Computed values

## ordered RuGe₀.₅Si₀.₅ (P2₁, No. 4)
PET-OMat-S (machine-learned potential) results
remark: without LO-TO splitting
highest-frequency Γ mode without LO–TO splitting: 409 cm⁻¹